compound  space group  case  functional  volume per atom [Å³ per atom]
orthorhombic Nb$_{2}$V$_{2}$CN$_{3}$  Imm2  ε_[001] = +3%, uniaxial  PET-MAD-S 1.6 (machine-learned potential)  10.1